Calculated properties

Pb2CaO2Cl2, two-dimensional (2D) nanosheet
functional: HISS
computed maximum bandgap in the neighbourhood of the Fermi energy: 4.605 eV
computed E_LUMO − E_HOMO: 4.605 eV

monoclinic AuSr2N [P21/m, No. 11], (010) slab, 7.8 Å thick
functional: GGA-PBEsol
remark: doubtful: the gap is so narrow that the bands may be crossed or inverted
computed VBM–CBM gap: 0.0 eV

monoclinic GaZn5Ca6 [C2/m, No. 12], Cd substituting for Zn (Cd(Zn)) (site 2 of 3), 1 of 15 replaced
functional: r2SCAN+SOC
mean density of states in a window of roughly ±0.4 eV centred on EF: 0.563 states/eV per atom

trigonal Al2Ga2NP3 [P3m1, No. 156]
functional: HSE12
computed VBM–CBM gap: 1.2 eV